Computed values

1. reaction Mo(CH2CHCH2)Cp(CO)2(g) + 8 NH3(g) → Mo(s) + 8 HCN(g) + 2 CO(g) + 13 H2(g): rev-vdW-DF2 (remark: this method missed its lab check, putting depositions too far uphill) electronic energy of reaction 18.69 eV, reaction free energy ΔG(T = 200 °C, p$_i$ = 1 bar for each gas) 6.53 eV, reaction free energy ΔG(T = 300 °C, p$_i$ = 1 bar for each gas) 4.64 eV, reaction free energy ΔG(T = 400 °C, p$_i$ = 1 bar for each gas) 2.73 eV